DFT results

With DFT-r2SCAN, we obtain for Co5Ni6Al [Immm] a magnetic moment per atom of 1.1 μ_B/atom.
Calculations on Cu4Hg2SiGeS4Se4 [P1] (-0.8% biaxial strain in the (010) plane) with DFT-HSE06 yield an a of 6.621 Å, a lattice parameter b of 6.766 Å, a c of 7.907 Å, a D_calc of 5.883 g/cm^3, a mean nearest-neighbour distance of 2.299 Å and a minimum first-shell distance around Hg of 2.563 Å.
With DFT-r2SCAN, we obtain for TiAg2Al [P4/mmm] a V/N of 17 Å3/atom.
With DFT-r2SCAN, we obtain for La2Co2ZnCd [P-3m1, #164] (remark: doubtful: a missing or small moment may come from starting with too little spin, or none) a D_calc of 7.282 g/cm^3, a mean nearest-neighbour distance of 2.731 Å, an a of 4.356 Å, a c of 15.92 Å and a mean bond length between the Co site and its 3 nearest neighbours of 2.515 Å.
Calculations on HfRu2TiN2 [Pm, #6] with DFT-r2SCAN yield a mean bond length between the Ru site and its 3 nearest neighbours of 2.109 Å.
With MACE-MPA-0 (machine-learned potential), we obtain for GaAl6NSb6 [Cm, #8] a lowest optical-branch frequency at the BZ center (negative for an imaginary mode) of -281.1 cm^-1.
With HSE06+D3, we obtain for Ga2TeSe [P3m1, #156] (P3m1 order with 33% unlike pairs) a configurational energy relative to the ordered P-6m2 structure containing 33% unlike pairs of 0.695 meV per atom.
With rev-vdW-DF2, we obtain for Ti4SnS7Se3 [P3m1] (on the lattice of Hf4SnS7Se3) (remark: doubtful: the gap is so narrow that the bands may be crossed or inverted) a computed E_gap of 0.1 eV.
Calculations on C3H12GaN [R3m, #160] with r2SCAN+D3(BJ) yield a harmonic mean of the directional hole effective masses of 2.062 mₑ.
Calculations on Mo2ReS4Se2 [Cm, #8] (-1.5% biaxial strain in the (001) plane) with r2SCAN+D3(BJ) (remark: doubtful: the average over energy may be far from the value at the Fermi level itself, and can even change the other way) yield a density of states within about 0.2 eV of the Fermi energy of 0.526 states/eV per atom.
With DFT-PBEsol, we obtain for Pu2SOF2 [P-4m2, #115] (P-4m2 order with 33% unlike pairs) a largest local spin magnetic moment μ_spin of 4.527 μ_B.
Calculations on Rh2VAl [Fm-3m] with DFT-PBEsol yield a D_calc of 8.776 g/cm^3, a mean nearest-neighbour distance of 2.593 Å, an a of 5.988 Å and a mean bond length between the Rh site and its 8 nearest neighbours of 2.593 Å.
With DFT-r2SCAN, we obtain for Ti4MoWNi2 [P4/mmm, #123] a V/N of 15 Å3/atom.
Calculations on Ti2Mn3Au [P6_3/mmc, #194] with MACE-MPA-0 (machine-learned potential) yield a bulk elastic modulus of 149 GPa.
Calculations on Zr3TiO [Pm-3m, #221] with DFT-PBEsol yield a computed E_gap of 0.0 eV.
Calculations on Ag3Cu3Sn2 [Pmmm, #47] with PET-OMat-S (machine-learned potential) yield a bulk elastic modulus of 86 GPa.